DFT results

[r2SCAN+rVV10, with independent particles] Mn₂Pd₅Sn [Pbam, orthorhombic]: imaginary part of the film's refractive index at 193 nm = 1.72, optical constant n of the film at a wavelength of 193 nm = 1.28
[r2SCAN with the gap of HSE06, with independent particles] InAl₂N₃ [P6₃mc, hexagonal]: imaginary part of the film's refractive index at 193 nm = 0.71, optical constant n of the film at a wavelength of 193 nm = 2.56
[r2SCAN+rVV10, with independent particles] laitakarite (Bi₄Se₃): imaginary part of the film's refractive index at 193 nm = 1.36, optical constant n of the film at a wavelength of 193 nm = 0.82
[r2SCAN+U with the gap of HSE06, with independent particles] Ni₂GeO₄ [Fd3̄m, cubic]: imaginary part of the film's refractive index at 193 nm = 0.73, optical constant n of the film at a wavelength of 193 nm = 2.07
[r2SCAN with the gap of HSE06, with independent particles] antifluorite K₂O: imaginary part of the film's refractive index at 193 nm = 0.01, optical constant n of the film at a wavelength of 193 nm = 1.55
[r2SCAN, with independent particles] Sc₄FeAl₃ [P4/mmm, tetragonal]: imaginary part of the film's refractive index at 193 nm = 2.37, optical constant n of the film at a wavelength of 193 nm = 1.51
[r2SCAN+rVV10, with independent particles] ThSb [Fm-3m]: imaginary part of the film's refractive index at 193 nm = 3.12, optical constant n of the film at a wavelength of 193 nm = 1.21, layer thickness d (OD = 3, λ = 193 nm) = 35 nm
[r2SCAN+rVV10, with independent particles] fcc Sn: imaginary part of the film's refractive index at 193 nm = 2.03, optical constant n of the film at a wavelength of 193 nm = 0.17, layer thickness d (OD = 3, λ = 193 nm) = 60 nm
[r2SCAN with the gap of HSE06, with independent particles] Ba₂BiNbO₆ [R3̄, rhombohedral]: imaginary part of the film's refractive index at 193 nm = 1.69, optical constant n of the film at a wavelength of 193 nm = 2.12
[r2SCAN, with independent particles] TiGa2 [I41/amd]: imaginary part of the film's refractive index at 193 nm = 3.08, optical constant n of the film at a wavelength of 193 nm = 1.34
[r2SCAN+rVV10, with independent particles] Hf₃CBi [Pm3̄m, cubic]: imaginary part of the film's refractive index at 193 nm = 2.40, optical constant n of the film at a wavelength of 193 nm = 1.36
[r2SCAN+U with the gap of HSE06, with independent particles] NdCu3Fe4O12 [Im-3]: imaginary part of the film's refractive index at 193 nm = 1.01, optical constant n of the film at a wavelength of 193 nm = 1.02
[r2SCAN, with independent particles] marcasite-type RuN₂: imaginary part of the film's refractive index at 193 nm = 1.96, optical constant n of the film at a wavelength of 193 nm = 1.14, layer thickness d (OD = 3, λ = 193 nm) = 57 nm
[r2SCAN+U with the gap of HSE06, with independent particles] Mn₂V₃O₈ [C2/m, monoclinic]: imaginary part of the film's refractive index at 193 nm = 0.98, optical constant n of the film at a wavelength of 193 nm = 2.26
[r2SCAN, with independent particles] Mg2ZrIr3 [Cmmm]: imaginary part of the film's refractive index at 193 nm = 2.17, optical constant n of the film at a wavelength of 193 nm = 1.40, layer thickness d (OD = 3, λ = 193 nm) = 50 nm
[r2SCAN, with independent particles] pyrite-type SiP2 [Pa-3]: imaginary part of the film's refractive index at 193 nm = 3.41, optical constant n of the film at a wavelength of 193 nm = 1.45
[r2SCAN, with independent particles] Mn₃Co₄Al [I4/mmm, tetragonal]: imaginary part of the film's refractive index at 193 nm = 1.78, optical constant n of the film at a wavelength of 193 nm = 1.21
[r2SCAN, with independent particles] Ni21Ge2B6 [Fm-3m]: imaginary part of the film's refractive index at 193 nm = 1.97, optical constant n of the film at a wavelength of 193 nm = 1.47, layer thickness d (OD = 3, λ = 193 nm) = 55 nm
[r2SCAN+rVV10, with independent particles] In4Se [I4/m]: imaginary part of the film's refractive index at 193 nm = 1.94, optical constant n of the film at a wavelength of 193 nm = 0.48
[r2SCAN+rVV10 with the gap of HSE06, with independent particles] chalcopyrite ZnSnAs₂: imaginary part of the film's refractive index at 193 nm = 2.56, optical constant n of the film at a wavelength of 193 nm = 1.42, layer thickness d (OD = 3, λ = 193 nm) = 42 nm
[r2SCAN, with independent particles] L12 Ni3Sn [Pm-3m]: imaginary part of the film's refractive index at 193 nm = 1.98, optical constant n of the film at a wavelength of 193 nm = 1.56
[r2SCAN+rVV10 with the gap of HSE06, with independent particles] MgSb2Te4 [R-3m]: imaginary part of the film's refractive index at 193 nm = 1.56, optical constant n of the film at a wavelength of 193 nm = 1.18
[r2SCAN+U with the gap of HSE06, with independent particles] NASICON-type V₂(SO₄)₃: imaginary part of the film's refractive index at 193 nm = 0.23, optical constant n of the film at a wavelength of 193 nm = 1.89
[r2SCAN, with independent particles] MgAuIn [P6̄2m, hexagonal]: imaginary part of the film's refractive index at 193 nm = 1.54, optical constant n of the film at a wavelength of 193 nm = 0.72